Calculated properties

rhombohedral Ba-Ir-Zn-In compound BaIrZnIn (R3m, no. 160) by PBEsol -> Debye temperature Θ_D from the average sound velocity 171.8 K